First-principles data

compound & space group & case & measured & theory & remark & result \\
\hline
FeB-type ZrGe & - & at 4 GPa & - & MACE-MPA-0 (machine-learned potential) & - & volume 18.4 Å³/atom \\
La2HfRh4Si3 & P-4m2 & - & - & DFT-r2SCAN & - & formation energy -1.07 eV/atom \\
Ca1 O1 & - & -1.2% uniaxial strain along [110] & - & PET-OMAD-S (machine-learned potential) & - & energy relative to the unstrained cell 1.140 meV/atom; uniaxial stress, positive in tension -2.229 GPa \\
cubic Co1 Nb1 & Pm3̄m & - & - & PBEsol+DMFT & - & largest lasting moment of a d shell in the paramagnet 0.980 μB; largest instantaneous moment of a d shell 1.765 μB; mass enhancement of the quasiparticles 2.696 \\
tetragonal Cr1 Nb2 Rh1 & P4/mmm & - & - & mTASK & - & density of states within about 0.2 eV of the Fermi level 0.671 states/eV per atom; mean Fermi velocity 4.181 10⁵ m/s \\
CrRhPd6 & P4/mmm & -1% biaxial strain in the (110) plane & - & DFT-r2SCAN & doubtful & lattice constant a 5.477 Å; lattice constant c 3.897 Å; density 11.27 g/cm³; mean distance to the nearest neighbour 2.727 Å; shortest distance from Pd to its first shell of neighbours 2.718 Å; longest distance from Pd to its first shell of neighbours 2.768 Å \\
trigonal As2 Zn3 & P3̄m1 & - & - & DFT-PBEsol & - & density of states within about 0.2 eV of the Fermi level 0.236 states/eV per atom \\
WN & P63mc & - & - & DFT (LDA) & - & density of states within about 0.4 eV of the Fermi level 0.385 states/eV per atom \\
1T-PtS₂ & - & - & - & rev-vdW-DF2 & - & shear modulus (Hill average) 39.59 GPa; Young's modulus (Hill average) 94.80 GPa; elastic constant C11 209.8 GPa; elastic constant C12 62.65 GPa; elastic constant C13 29.37 GPa \\
orthorhombic Au1 Co4 Cu5 Hf6 & Amm2 & at 16 GPa & - & DFT-PBEsol & - & density of states within about 0.4 eV of the Fermi level 0.699 states/eV per atom \\
tetragonal Al4 Ca2 In3 Li1 & P4̄m2 & - & - & DFT-r2SCAN & doubtful & density of states within about 0.2 eV of the Fermi level 0.199 states/eV per atom \\
trigonal In2 Pb2 Po2 S3 & P3̄m1 & +1.6% biaxial strain in the (0001) plane & - & BEEF-vdW & - & volume 30.9 Å³/atom \\
monoclinic N6 Zn1 & C2 & -2% biaxial strain in the (001) plane & - & DFT-HSE06 & - & calculated smallest direct gap 5.061 eV; hole mass (harmonic mean over directions) 1.688 m_e; energy relative to the unstrained cell 2.378 meV/atom; mean in-plane stress, positive in tension -0.912 GPa \\
Gd2S3-type Y₂O₃ & Pnma & +0.8% biaxial strain in the (001) plane & unstrained Y2O3 (Ia-3): band gap = 5.8 eV & DFT-PBEsol & - & calculated band gap 2.65 eV \\
monoclinic Au2 Co2 Hf1 Ti3 & Cm & - & - & WC & - & density of states within about 0.4 eV of the Fermi level 0.857 states/eV per atom \\
CuSeO3 & P21/m & - & - & SevenNet-0 (machine-learned potential) & - & lowest optical phonon at the zone centre (negative if imaginary) -458.9 cm⁻¹ \\
tetragonal Ge1 Lu1 Pt3 & P4mm & - & - & optB88-vdW & - & density of states within about 0.2 eV of the Fermi level 0.356 states/eV per atom \\
C2N2 & Pbca & -1% biaxial strain in the (001) plane & - & HSEsol & - & calculated band gap 6.24 eV \\
rhombohedral C3 I3 P3 & R3̄c & at 3 GPa & - & DD-r²SCANH & - & calculated smallest direct gap 1.996 eV \\
monoclinic Mo1 Nb2 Se8 W1 & Pm & +1% biaxial strain in the (001) plane & - & GFN1-xTB (tight binding) & doubtful: it relaxed to a cell whose proportions differ from the given one's by over 8% & density of states within about 0.4 eV of the Fermi level 0.581 states/eV per atom; energy relative to the unstrained cell 1.640 meV/atom; mean in-plane stress, positive in tension 1.434 GPa \\
cubic Be3 Hg1 Te4 & P4̄3m & - & - & SevenNet-0 (machine-learned potential) & - & shear modulus (Hill average) 17.99 GPa; Young's modulus (Hill average) 48.34 GPa; elastic constant C11 67.97 GPa; elastic constant C12 43.14 GPa; elastic constant C44 23.07 GPa; Poisson's ratio (Hill average) 0.343 \\
monoclinic Cu2 Ge1 Te3 & Cc & - & - & DFT-HSE06 & doubtful & calculated band gap 0.31 eV \\
tetragonal Fe5 Pt2 Rh1 & I4/mmm & -1% biaxial strain in the (001) plane & - & DFT-PBEsol & - & density of states within about 0.2 eV of the Fermi level 1.128 states/eV per atom; spin polarisation near the Fermi level -15.75 %; largest spin moment on one atom 2.686 μB; magnetocrystalline anisotropy (positive for an easy axis) 1.048 meV/atom; magnetocrystalline anisotropy per volume (positive for an easy axis) 13.36 MJ/m³; orbital moment of the most magnetic element 0.077 μB \\
monoclinic Au1 In1 Se3 Zn1 & Cm & - & - & DFT-PBEsol & without LO-TO splitting & highest zone-center phonon 226 cm-1 \\